First-principles data

| crystal | system | functional | remark | O K-edge onset energy relative to that of the same atom in the defect-free cell [eV] | O K-edge XANES centroid shift (same atom, with defect minus without) [eV] |
|---|---|---|---|---|---|
| amorphous InGaZnO4 (cooled at 3 K/ps) | O atom (of a hydroxyl; neighbours Ga at 1.84 Å (which has 4 O), In at 2.12 Å (5 O); H at 1.004 Å; 1.0 Å from the defect) at interstitial H (charge +1; as a hydroxyl; nearest metals Ga at 2.4 Å, In at 2.6 Å, Zn at 2.7 Å, Zn at 2.7 Å and Ga at 2.9 Å) | LAK with a full core hole on r²SCAN geometries | such values missed their lab check; a learned potential made the glass | 2.86 | 1.32 |
| amorphous indium gallium zinc oxide with an atomic ratio of In:Ga:Zn = 3:2:1 | O atom (neighbours Ga at 1.84 Å (which has 4 O), Zn at 2.14 Å (6 O), In at 2.27 Å (5 O), In at 2.31 Å (6 O); 3.29 Å from the defect) at an O vacancy (charge +2; the missing O was bonded to 2 In, 1 Ga and 1 Zn; nearest metals Zn at 2.5 Å, In at 2.8 Å, Ga at 2.8 Å, In at 3.3 Å and In at 3.5 Å) | r²SCAN with half a core hole | such values missed their lab check; a learned potential made the glass; includes a lasting rearrangement of the glass | 0.04 | 0.08 |